Simulation summary

RPBE-D3//r2SCAN+rVV10 run on butanal adsorbed on Si(100)-(2×1), with one Cl on each dimer atom, coverage 0.85 per nm², intact (remark: not checked against measurements; at best metastable, as a reacted form is lower in r2SCAN+rVV10) finished: adsorption energy (negative if bound) = -0.28 eV
rev-vdW-DF2 run on surface reaction chd(ads) → cyclo[CH2CHCHCHCHCH](ads) + H(ads) on Co(0001), chd: 1,3-cyclohexadiene (remark: this method missed its lab check) finished: barrier height from the adsorbed reactant to the transition state = 0.12 eV, E_a,app (from the gas-phase reactant) = -1.64 eV
RPBE-D3//r2SCAN+rVV10 run on SiHMe3 adsorbed on amorphous Al2O3 with 7.2 OH per nm², coverage 0.90 per nm², intact (remark: not checked against measurements; one small patch, and a learned potential made the glass; the surface is metastable, as it has a lower form) finished: adsorption energy (negative if bound) = -0.57 eV
r2SCAN meta-GGA run on GaAs (space group F-43m), perfect screw dislocation, Burgers vector 1/2⟨110⟩, line along ⟨110⟩, core structure: glide set, reconstructed with a double period, dipole array with cores 20 Å apart (remark: not checked against measurements) finished: shortest Ga–As bond in the dislocation core = 2.39 Å, d_max(Ga–As) at the core = 2.62 Å, length of the As-As bond in the dislocation core = 2.59 Å, length of the Ga-Ga bond in the dislocation core = 2.61 Å
r2SCAN + T-matrix and Boltzmann transport run on w-AlN, interstitial C, charge +2, no free-carrier scattering, 1e20 defects/cm³ (remark: this method missed its lab check on dopants that give free carriers; the defect's scattering is probably a little low) finished: avg. phonon-defect scattering rate (ΔIFC only, f = 2 THz) = 2.6 ns⁻¹, avg. phonon-defect scattering rate (ΔIFC only, f = 3 THz) = 21 ns⁻¹, avg. phonon-defect scattering rate (ΔIFC only, f = 4 THz) = 190 ns⁻¹, avg. phonon-defect scattering rate (ΔIFC only, f = 6 THz) = 160 ns⁻¹, avg. phonon-defect scattering rate (ΔIFC only, f = 8 THz) = 150 ns⁻¹, avg. phonon-defect scattering rate (ΔIFC only, f = 12 THz) = 130 ns⁻¹
r2SCAN meta-GGA run on Al (space group #225), in biaxial tension in (110), equal strains in the plane, free along its normal finished: volumetric strain under a biaxial strain of 0.8% = 1.0 %, volumetric strain under a biaxial strain of 2% = 2.5 %, volumetric strain under a biaxial strain of 4% = 5.2 %, volumetric strain under a biaxial strain of 6% = 8.1 %, volumetric strain under a biaxial strain of 8% = 11.3 %, volumetric strain under a biaxial strain of 10% = 14.6 %
transition-state theory on HSE06-D3(BJ)//r2SCAN+rVV10 run on monoclinic ZrO2(-111), hydroxylated (4.5 bridging OH per nm²), tetrakis(ethylmethylamido)hafnium adsorbed, 1.33 nm² cell, gas at 10 Pa (remark: not checked against measurements; includes a rearrangement of the surface) finished: log10 of the equilibrium fractional coverage by the intact molecule at 250 °C, ignoring reactions = 0.0
r2SCAN+rVV10 on rescaled rev-vdW-DF2 geometries run on W in place of one Nb atom 4.6 Å below the Nb(110) surface (remark: the same calculation in rev-vdW-DF2 missed its lab check on pure metals) finished: reaction energy ΔE for host + W(s) → W-substituted host + Nb(s) = -0.10 eV
r2SCAN meta-GGA run on MnP-type NiSi(010) under a thin melt-quenched TaN layer, layer of 44 atoms per nm², mean of 2 samples, 114 Å² surface cell (remark: a learned potential made the layer) finished: average interfacial Ni-N bond length (added atoms to substrate) = 2.04 Å, average interfacial Ni-Ta bond length (added atoms to substrate) = 2.82 Å, average interfacial Si-N bond length (added atoms to substrate) = 1.79 Å, average interfacial Si-Ta bond length (added atoms to substrate) = 2.75 Å
r2SCAN-D4//ωB97X-D3(BJ) run on dissociative electron capture by gaseous PHBr2 to give PBr2 + H⁻ (remark: not checked against measurements) finished: thermochemical threshold E_th(0 K) = 2.20 eV
PBE0-D3(BJ) on r2SCAN+rVV10 geometries run on amorphous SiO2, reaction Si-O + H2 → Si-H + H-O of one molecule with one Si-O bond, at one 1.63 Å bond picked as typical, with the attacked Si bonded to 4 O, and the leaving O to 2 Si at an angle of 128° to the bond (remark: the same calculation in r2SCAN+rVV10 missed its lab check on reaction energies; a learned potential made the glass) finished: energy change on reaction, starting from the free gas and the gas-free glass (negative when favoured) = 1.55 eV
ωB97M-V/SMD//B3LYP-D4 with 12 explicit outer waters run on ligand exchange reaction [Mn(NH3)(H2O)5]²⁺ + NH3 → [Mn(NH3)2(H2O)4]²⁺ + H2O in water (remark: this method missed its lab check; the method's mean absolute error on like measurements is 1.8 log units) finished: common logarithm of the equilibrium binding constant at 25 °C = 1.6, standard Gibbs free energy of reaction at 25 °C = -9.1 kJ mol⁻¹